rubidium zinc antimonide (RbZnSb) in P-6m2, constrained to the RbZnAs lattice / r2SCAN meta-GGA / calculated band-gap energy 0.52 eV
Ba2CaZnO4 in Cmmm / rigid-ion Morse (force field) / average volume per atom 17.4 Å^3/atom